Sn6PbSi3 [R3m], keeping the Sn6GeSi3 lattice; DFT-PBEsol; average nearest-neighbor distance 2.623 Å; average Pb-site bond length (4 nearest neighbors) 2.744 Å
Sr2YInAg2Se6 [Cm]; SevenNet-l3i5 (machine-learned potential); V/N 26.3 Å³ per atom
zirconium trisulfide (ZrS3) [P21/m], (001) in-plane biaxial strain of -3.6%, no out-of-plane cell relaxation; rev-vdW-DF2; calculated smallest valence-to-conduction band gap at the same k-point 0.669 eV; vs observed: unstrained ZrS3 (ZrSe3 type, P21/m): smallest direct gap 2.57 eV (single crystal, E perpendicular to b, optical absorption)
Rh2CuAl [P4/mmm]; r2SCAN-L; DOS within ~0.2 eV of EF 0.997 states/eV per atom; average Fermi velocity 2.830 10⁵ m/s
Li2ThSnSe4 [P2/m], -2% biaxial strain in the (001) plane; PET-OMat-S+D3(BJ) (machine-learned potential); V/N 23.1 Å³ per atom
AgPtNiZn [I-4m2], keeping the MgPtNiZn lattice; DFT (LDA); magnetization M 0.00 μ_B/atom
LuRhH6 [R-3m]; RS-DDH+SOC; calculated smallest valence-to-conduction band gap at the same k-point 2.670 eV
Hf6ZrTiPd4 [I4mm]; DFT-PBEsol; V/N 18.5 Å³ per atom
TiTaNbAl5 [P4/mmm]; DFT-PBEsol; elastic stiffness constant C33 232.4 GPa; elastic stiffness constant C44 98.86 GPa; ν (Hill average) 0.254
La2P [Pnnm]; DFT-HSE06; minimum optical phonon frequency ω_min at the Γ point (imaginary modes negative) 45.60 cm-1
PbSb2SnO6 [R3]; DFT-HSE06; Debye temperature from elastic constants 201.9 K
K4TlF5 [I4]; DFT-PBEsol (remark: without LO-TO splitting); ω_max(Γ) 223 cm-1